Simulation summary

| crystal | system | method | remark | Rh 3d5/2 core-level binding energy relative to E_F (calibrated against one experimental peak) [eV] | rhodium 3d5/2 core-electron binding energy shift (ΔCEBE) from the same level in the substrate [eV] |
|---|---|---|---|---|---|
| bare Rh(111) | surface Rh atom (bonded to 9 Rh, and to Cl and Ti of the adsorbate; 0.1 Å above the adsorbate-free surface's top heavy atom; one of 2 alike) beside the adsorbed product of the step TiCl3* → TiCl2* + Cl* (earlier: TiCl4 dissociates at its bond to Cl), coverage 1.01 per nm² | PBEsol ΔSCF on r2SCAN+rVV10 geometries | its lab check passed, but had no case like this; the product may have lower forms | 306.94 | -0.28 |